Q: What does optB86b-vdW give for the (110) surface of YRhPdZn (F-43m) (9.1 Å film) (remark: doubtful: it includes the strain energy of another functional's geometry)?
A: The surface energy γ is 1.3 J/m².